DFT results

We ran DFT (r2SCAN) on a Zn atom (bonded to 4 O; 3.59 Å from the defect) at an O vacancy holding two H (charge +2; as one H on metal and a hydroxyl; the missing O was bonded to 3 Ga; nearest metals Ga at 1.6 Å, Ga at 2.1 Å, Ga at 2.7 Å, Ga at 2.9 Å and In at 3.4 Å) in amorphous InGaZnO4 (cooled at 3 K/ps) (remark: such values missed their lab check; a learned potential made the glass; includes a lasting rearrangement of the glass) and found that its ⁶⁷Zn quadrupole coupling C_Q (eQV_zz/h) is 13.6 MHz and its electric-field-gradient (EFG) asymmetry η is 0.50.